{"compound": "As2 In3 Sb1", "space_group": "Immm, #71", "method": "PET-OMAD-S (machine-learned potential)", "bulk modulus B [GPa]": 60}
{"compound": "Pd5 Se1 Y1", "space_group": "P4/mmm, #123", "method": "MACE-MPA-0 (machine-learned potential)", "bulk modulus B [GPa]": 114}
{"compound": "Fe1 Pd1 Pt2", "space_group": "Pmmm, #47", "method": "r2SCAN", "bulk modulus B [GPa]": 222}
{"compound": "Co4 Fe3 Pt3", "space_group": "P3m1, #156", "method": "MACE-MPA-0 (machine-learned potential)", "bulk modulus B [GPa]": 189}
{"compound": "Au1 Se1 Tl1", "space_group": "P4/nmm, #129", "method": "r2SCAN+rVV10", "bulk modulus B [GPa]": 41}
{"compound": "Ag2 Ge1 Hg1 Se2 Te2", "space_group": "P1, #1", "method": "PET-OMAD-S (machine-learned potential)", "bulk modulus B [GPa]": 24}
{"compound": "Al5 Ga2 P7", "space_group": "R3m, #160", "method": "PBEsol", "bulk modulus B [GPa]": 86}
{"compound": "Br2 Ca3 Cl1 P1", "space_group": "P4/mmm, #123", "method": "PBEsol", "bulk modulus B [GPa]": 41}
{"compound": "MnIr4Ge6", "space_group": "I-42m", "method": "r2SCAN", "remark": "not the ground state", "bulk modulus B [GPa]": 169}
{"compound": "Mo5 Ta1 W2", "space_group": "P4_2/mmc, #131", "method": "PET-OMat-S (machine-learned potential)", "bulk modulus B [GPa]": 256}
{"compound": "1T-HfS2", "space_group": "P-3m1", "method": "BEEF-vdW", "bulk modulus B [GPa]": 29, "experiment": "bulk modulus 31.9 GPa"}
{"compound": "Ac2 H4 Se1", "space_group": "R-3m, #166", "system": "on the lattice of Ac2SH4", "method": "SevenNet-0 (machine-learned potential)", "bulk modulus B [GPa]": 77}
{"compound": "VNi3AlGa", "space_group": "P4mm", "method": "PET-OMat-S (machine-learned potential)", "bulk modulus B [GPa]": 171}
{"compound": "Al2 Mn2 Ni1 Ti2 V1", "space_group": "P-4m2, #115", "method": "PET-OMat-S (machine-learned potential)", "remark": "doubtful: it relaxed to a cell whose proportions differ from the given one's by over 8%", "bulk modulus B [GPa]": 120}
{"compound": "Pd1 Ti1", "space_group": "P4/nmm, #129", "method": "r2SCAN", "bulk modulus B [GPa]": 153}
{"compound": "Ba4 Br5 Sb1", "space_group": "C2/m, #12", "method": "SevenNet-l3i5 (machine-learned potential)", "bulk modulus B [GPa]": 15}
{"compound": "Cs2 F6 K1 Ni1", "space_group": "Fm-3m, #225", "method": "PET-OMat-S (machine-learned potential)", "bulk modulus B [GPa]": 32}
{"compound": "Al1 Co4 Ni3", "space_group": "P2/m, #10", "method": "MACE-MPA-0 (machine-learned potential)", "bulk modulus B [GPa]": 190}
{"compound": "C28H26Sn2", "space_group": "P-1, #2", "method": "rVV10", "bulk modulus B [GPa]": 12}
{"compound": "In2S2Se", "space_group": "R-3m", "method": "r2SCAN+D3(BJ)", "bulk modulus B [GPa]": 40}
{"compound": "Br6 Ca1 La1 Na1", "space_group": "P3, #143", "method": "PBEsol", "bulk modulus B [GPa]": 35}
{"compound": "K1 Rb1 S1", "space_group": "Pnma, #62", "method": "PET-OMat-S+D3(BJ) (machine-learned potential)", "bulk modulus B [GPa]": 20}
{"compound": "Ba1 Se3 Ti1", "space_group": "P4mm, #99", "method": "PBEsol", "bulk modulus B [GPa]": 62}
{"compound": "Ag1 Ti2 Zr2", "space_group": "Cmmm, #65", "method": "PET-OMat-S (machine-learned potential)", "bulk modulus B [GPa]": 90}